Computed values

We ran DD-PBE0 on HSE06 geometries on the Ca$_\text{Hf}$–W$_\text{Hf}$ center in monoclinic HfO$_{2}$ (space group P2$_{1}$/c, #14) (charge -1, spin 1/2, about C1 symmetry, nucleus: O with 1 W at 1.91 Å, 1 Hf at 2.03 Å and 1 Ca at 2.22 Å, 1.91 Å from the atom with the most spin) and found that its ¹⁷O isotropic hyperfine coupling constant is 1.85 MHz, its ¹⁷O anisotropic HFCC A$_{aniso}$ (A∥ = A$_{iso}$ + 2A_aniso) is -4.49 MHz and its atomic spin population (Voronoi partitioning) is 0.026 electrons. When vanadium substituting for Zr in monoclinic O$_{2}$Zr (space group P2$_{1}$/c, #14) (charge -1, spin 1, about C1 symmetry, nucleus: O with 3 Zr at 2.13 to 2.26 Å and 1 V at 2.19 Å, 2.19 Å from the atom with the most spin) is calculated with PBEsol on HSE06 geometries, the ¹⁷O isotropic hyperfine coupling constant is 2.53 MHz, the ¹⁷O anisotropic HFCC A$_{aniso}$ (A∥ = A$_{iso}$ + 2A_aniso) is 1.25 MHz, the ¹⁷O NQCC is -1.10 MHz and the atomic spin population (Voronoi partitioning) is 0.017 electrons. When the Y$_\text{Zr}$–H$_\text{i}$ center in ordered Hf$_{0.5}$Zr$_{0.5}$O$_{2}$ (space group Pc, #7) (polar orthorhombic phase, Hf and Zr in alternate (001) planes, charge +1, spin 1/2, about C1 symmetry, nucleus: O with 2 Hf at 2.10 to 2.15 Å, 1 O at 2.34 Å and 1 Y at 2.40 Å, with the most spin) is calculated with r2SCAN on HSE06 geometries (remark: a lower, rearranged state exists; in a test radical the isotropic part was over 25% off the all-electron value), the ¹⁷O isotropic hyperfine coupling constant is -76.8 MHz and the ¹⁷O anisotropic HFCC A$_{aniso}$ (A∥ = A$_{iso}$ + 2A_aniso) is -84.1 MHz. We ran PBEsol on HSE06 geometries on the Mg$_\text{Al}$–Zn$_\text{Al}$ center in alpha-Al$_{2}$O$_{3}$ (space group R-3c, #167) (charge 0, spin 1, about C1 symmetry, nucleus: O with 2 Al at 1.84 to 1.93 Å, 1 Mg at 1.99 Å and 1 Zn at 2.24 Å, with the most spin) and found that its ¹⁷O isotropic hyperfine coupling constant is -9.16 MHz, its ¹⁷O anisotropic HFCC A$_{aniso}$ (A∥ = A$_{iso}$ + 2A_aniso) is -35.5 MHz, its ¹⁷O NQCC is -8.03 MHz and its atomic spin population (Voronoi partitioning) is 0.453 electrons.